DFT-r2SCAN gives tetragonal LaRu2GeP(100) (I4mm) (8.3 Å slab) a density of states within about 0.2 eV of the Fermi level of 0.505 states/eV per atom.
DFT-HSE06 predicts that HfSnS2Se2 (C2) has a calculated widest gap near the Fermi level of 0.723 eV and a calculated gap between filled and empty levels of 0.723 eV.